Computed values

compound  symmetry  system  theory  remark  result
Ag3Ca3As2Sb  P31m  neutral Ag-on-As antisite defect (Ag_As), 27-site supercell  PBEsol  -  calculated occupied-unoccupied gap 0.000 eV
FeCsF4  Pbcm  Rb substituting for Cs (Rb_Cs), 1 of 4 replaced  r2SCAN  not the ground state  total spin magnetic moment of the cell 20 μ_B; max. atomic spin moment ms 4.294 μ_B
Sc3BiS6  P21/m  (010) surface, 5.6 Å film  TM  -  calculated band gap 1.86 eV
RhFe2Zr3 (110)  P4/mmm  9.0 Å thick film  PBEsol  -  E_vac − EF 4.13 eV
TiMgLi2O4  I-4m2  -  HSEsol  -  calculated direct gap Eg,dir 3.507 eV
Cd4Se3Te (11-20)  R3m  8.7 Å thick film  HSE06  -  calculated direct gap Eg,dir 2.132 eV
Ca3PdGa3Ge2  P-62m  (10-10) surface, 17.9 Å film  r2SCAN  -  DOS within ~0.2 eV of EF 0.436 states/eV per atom
ZnBaP  -  thin (010)-oriented layer, thickness t ≈ 12 Å (ordered-cell indices)  HSEsol  doubtful: this k-mesh is coarse for a metal  valence band maximum below the vacuum level 3.11 eV
Ga2Ca3O6 (101)  I4/mmm  7.4 Å thick film  r2SCAN+D3(BJ)-ATM  -  EA 3.09 eV
TaMoN  P4/nmm  -  r2SCAN  -  E_f -0.89 eV per atom
Sc3SiSe2 (010)  Immm  10.8 Å thick film  MS-PBEl  doubtful: it includes the strain energy of another functional's geometry  surface energy per unit area 0.53 J/m2
wurtzite MgSe  -  Hf substituting for Mg (Hf_Mg), 1 of 24 replaced  r2SCAN+rVV10  doubtful: it includes the strain energy of another functional's geometry  ΔE_sub 3.22 eV
Ta2S  P4/nmm  freestanding sheet, number of layers: 2  r2SCAN+D3(BJ)  -  DOS within ~0.2 eV of EF 0.550 states/eV per atom
Sn2Ga3PtCa3 (10-10)  P-62m  18.7 Å thick film  PBEsol  -  DOS within ~0.2 eV of EF 0.476 states/eV per atom
In2BiSbTe6  -  neutral Te vacancy defect (Vac_Te) (site 1 of 6) in a sheet, 20-atom supercell, referenced to the pure elements  r2SCAN+rVV10  -  defect formation enthalpy ΔHf 1.33 eV
Mo2VTiN4 (11-20)  P-6m2  7.0 Å thick film  r2SCAN+SOC  -  DOS within ~0.2 eV of EF 0.530 states/eV per atom